Simulation summary

Nb3N2 [R-3c] (compare: mixture) was studied in BEEF-vdW against the same mixture relaxed again, where its BEEF-vdW decomposition energy ΔEd (compound minus competing-phase mixture) equals 27 meV atom⁻¹. Within BEEF-vdW against the same mixture relaxed again, W3TiSi2 [C2/c] (compare: mixture) is found to have a BEEF-vdW decomposition energy ΔEd (compound minus competing-phase mixture) of 24 meV atom⁻¹. Li4BaTe3 [R-3m] (compare: mixture) was studied in BEEF-vdW against the same mixture relaxed again, where its BEEF-vdW decomposition energy ΔEd (compound minus competing-phase mixture) equals 15 meV atom⁻¹. Within BEEF-vdW against the same mixture relaxed again, Li3Te2 [P-1] (compare: mixture) is found to have a BEEF-vdW decomposition energy ΔEd (compound minus competing-phase mixture) of 56 meV atom⁻¹.